| Crystal | Space group | Functional | Result |
|---|---|---|---|
| Sr4Hf3ZrO12 | P-1, triclinic | r2SCAN meta-GGA | mean Bader atomic volume of strontium 16.3 Å^3; mean Bader atomic volume of hafnium 9.8 Å^3; mean Bader atomic volume of zirconium 9.9 Å^3; mean Bader atomic volume of oxygen 14.1 Å^3 |
| Tl2Cd2(SO4)3 | P212121 | r2SCAN meta-GGA | energy separation between the two highest valence bands 0.00 eV |